Computed values

| formula | space group | functional | remark | alloy formation enthalpy from the Cmm2 parent compounds HfNb2TiO8 and HfTa2TiO8 [meV per atom] |
|---|---|---|---|---|
| HfTaNbTiO8 | Cmm2 | DFT (r2SCAN) | doubtful: it includes the strain energy of another functional's geometry | -6.574 |